Calculated properties

Task: estimate the HSE06 ΔSCF on r²SCAN geometries result for a Zn atom (with a share of the trapped electrons; neighbours O at 2.06 and 2.08 Å; nearest metal Zn at 2.53 Å; 1.34 Å from the defect) at an O vacancy with one H 3.4 Å away (charge -1; as H on metal; the missing O was bonded to 2 Ga and 2 Zn; the metals nearest to the vacant site are Zn at 1.3 Å, Zn at 1.6 Å, Ga at 2.3 Å, In at 2.8 Å and Ga at 3.2 Å) in amorphous InGaZnO4 (cooled at 3 K/ps) (remark: not checked against measurements; a learned potential made the glass; it may ionize in a larger cell; metals trap two of the electrons, and in HSE06 such forms are almost never as stable as charge +1; without the cell's charged background, about 0.2 eV higher per unit of positive charge).
Answer: Zn 2p binding energy relative to the average for zinc in the defect-free film -0.07 eV

Q: What does RPBE//rev-vdW-DF2 give for the reaction 5 Mo(C6H6)2(g) + 3 SiH3CH3(g) → Mo5Si3(s) + 21/2 C6H6(g) + 15/2 H2(g) (remark: this method missed its lab check, putting depositions too far uphill)?
A: The ΔEel for the reaction is -9.70 eV, the free energy of reaction, ΔGr, at 200 °C and a partial pressure of 1 bar for each gas is -16.47 eV, the free energy of reaction, ΔGr, at 300 °C and a partial pressure of 1 bar for each gas is -17.74 eV and the free energy of reaction, ΔGr, at 400 °C and a partial pressure of 1 bar for each gas is -19.03 eV.

Q: What does r²SCAN+rVV10 give for the etch step (*Si)2(*SiH)Ge(OH) + H2O(g) + H2O(g) → (*Si)2Ge(OH)2 + *SiH2 + H2O(g) (H2O breaking the Ge-Si dimer bond, with a second H2O as the proton's relay) on H-terminated Si0.5Ge0.5(100)-(2×1) with one H per dimer atom (at the Ge atom initially bonded to one O (1.81 Å) and three Si (2.40, 2.41, 2.46 Å), 2.46 Å bond cleaved, 1.22 nm² surface cell) (remark: its k-points omit Γ, so the gap may be too wide; one random arrangement of the alloy)?
A: The E_HOMO (slab, before reaction, vs. vacuum) is -5.11 eV, the LUMO level of the slab before the etch step (E_vac = 0) is -3.45 eV, the highest occupied eigenvalue of the reacted slab, referenced to the vacuum level, with no gas-phase products present is -4.93 eV and the lowest unoccupied orbital energy ε_LUMO of the slab relative to E_vac (post-step, any volatile product removed) is -3.23 eV.

Task: estimate the r²SCAN ΔSCF on r²SCAN+rVV10 geometries result for a surface O atom (bonded to 2 Si, and to Hf of the adsorbate; level with the adsorbate-free surface's top heavy atom; one of 2 alike) beside the adsorbed product of the step HfCl4 → HfCl3* + Cl* on bare α-quartz SiO2(0001), closed by siloxane bridges (coverage 0.70 per nm²) (remark: its lab check passed, but had no case like this; the product may have lower forms).
Answer: O 1s core-level binding energy (CLBE, from the surface's pre-adsorption vacuum level, aligned to one measured peak) 538.99 eV, oxygen 1s core-electron binding energy shift (ΔCEBE) from the same level in the substrate 0.68 eV, O 1s initial-state shift vs. the substrate line 0.75 eV and O 1s core-level shift from the substrate line (final-state part only) -0.07 eV

Task: estimate the LAK on r²SCAN geometries result for a Ga atom (bonded to 4 O; 3.41 Å from the defect) at an O vacancy holding one H (charge -1; as H on metal; the missing O was bonded to 3 Ga; nearest metals Ga at 1.6 Å, Ga at 2.1 Å, Ga at 2.2 Å, Zn at 3.2 Å and Ga at 3.6 Å) in a-Ga-Zn-O (cation ratio Ga:Zn = 5:1) (remark: such values missed their lab check; a learned potential made the glass; metals trap two of the electrons).
Answer: ⁷¹Ga quadrupole coupling C_Q (eQV_zz/h) -21.7 MHz

Q: What does PBE0-D3(BJ)/SMD//B3LYP-D4 give for the aqueous cleavage of the Si-Sb bond of SiH2(OH)-SbH2 (a cluster model of antimony-doped silicon) by NH2O⁻ (3 further explicit waters, etchant at 1 mol/L, associative path) (remark: this method missed its lab check; the change with temperature is unreliable)?
A: The log10 of the Eyring rate constant per bond (s⁻¹) at 80 °C and 1 M etchant is 7.1.

Q: What does hybrid DFT (HSE06) give for a Si interstitial neighboring a substitutional As impurity in silicon (total spin moment of 0 μB in the +1 charge state and 1 μB in the 0 charge state) (remark: it has rearranged away from the named sites; one vibration describes it poorly; such barriers missed their lab check, and real ones can be far lower)?
A: The ΔEb for hole capture, q = 0 (classical, from potential energy curves along the configuration coordinate) is 0.05 eV and the Eb (Marcus), hole capture, q = 0 is 0.01 eV.

Q: What does DFT (r2SCAN) give for Fe at the Ga position neighboring B at the Ga position in gallium(III) nitride (total spin moment of 4 μB in the +1 charge state and 5 μB in the 0 charge state) (remark: may be a broken-symmetry spin state; this method missed its lab check)?
A: The (0/+1) defect level above the top of the valence band is 0.06 eV and the (0/+1) defect level below the bottom of the conduction band is 2.30 eV.

Task: estimate the HISS result for O at the As position in aluminum arsenide (total spin moment of 0 μB in the +1 charge state and 1 μB in the 0 charge state) (remark: such values missed their lab check).
Answer: classical (Franck-Condon) emission energy for radiative electron capture at charge +1 0.30 eV, vertical defect-to-conduction-band transition energy, initial charge 0 1.32 eV, vertical transition energy for radiative hole capture, initial charge state 0 1.06 eV and vertical photoionisation energy for hole release from charge state +1 2.08 eV

Q: What does rev-vdW-DF2 give for the reaction Si3H8* → SiH3SiH2SiH2* + H* on Si-terminated IrSi(011) (axes b < a < c) precovered with 2.5 CH2CHCH2 per nm² (supercell area of 1.57 nm²) (remark: the saddle has no imaginary mode on a rigid slab; the layer rearranges into a higher form than its reference, and a lower one may exist; the saddle is mainly another motion than the bond's breaking)?
A: The stretched Si-H bond length in the TS geometry (bond breaking) is 1.55 Å, the net Bader charge on the adsorbate in the activated complex is -0.01 e and the ΔZPE‡ (forward) is -0.07 eV.

Q: What does DFT (r2SCAN) give for wz-ZnO with a cation-site Cd concentration of 25% ((0001) film, -3% epitaxial strain, one Zn36Cd12O48 SQS supercell, single-domain state) (remark: the same calculation in r2SCAN+rVV10 missed its lab check)?
A: The clamped-film piezoelectric coefficient d33,f along the film normal is 4.18 pm/V.

Task: estimate the RPBE ΔSCF on r²SCAN+rVV10 geometries result for a Cl atom (bonded to 4 Ta of the surface) of reacted WCl5 (split into ClW (on Ta) and 4 × Cl (on Ta)) on clean Ta(110) surface (areal coverage of 0.81 per square nanometer) (remark: its lab check passed, but had no case like this; other products may be lower).
Answer: Cl 2p3/2 binding energy (referenced to the Fermi level, calibrated to one measured line) 199.91 eV

Task: estimate the r²SCAN on HSE06 geometries result for Ag on Ge's site in rutile GeO2 [P42/mnm] (charge 0, spin 1/2, about D2h symmetry, nucleus: Ag with 6 O at 1.96 to 2.05 Å, part of the defect and with the most spin).
Answer: local spin population from Voronoi analysis 0.408 electrons

Task: estimate the rev-vdW-DF2//r²SCAN+rVV10 result for the reaction ZnEt* → Zn* + Et* (further dissociation; following ZnEt2 → ZnEt* + Et*; the grafted Zn is bonded to one N of the surface) on bare TiN film surface, (100) orientation (1.16 nm² supercell) (remark: not checked against measurements; its electronic state is in doubt; the initial surface has a lower form).
Answer: reaction energy (ΔE_rxn) -0.22 eV

Task: estimate the r²SCAN with semicore states result for a Zn atom (bonded to 4 O at 1.88 to 1.97 Å) in amorphous In-Zn oxide (In:Zn = 1:5) (defect-free, quenched sample 4) (remark: such values missed their lab check; a learned potential made the glass).
Answer: ⁶⁷Zn quadrupole coupling C_Q (eQV_zz/h) -12.0 MHz

Q: What does HISS give for interstitial indium near the interface between amorphous Al2O3 and the underlying amorphous InGa3Zn2O8 (2.8 Å into the amorphous InGa3Zn2O8 from interface 1, bonded to 6 O at charge +3, bonded to 1 Ga + 3 O at charge +1, Fermi level at the VBM of amorphous InGa3Zn2O8, against tetragonal In) (remark: one site in one model; includes a wider rearrangement of the stack; not converged with the cell's size; a hybrid's energy for a metal is a doubtful reference; not checked against measurements)?
A: The ΔHf (q = +3) is -8.69 eV.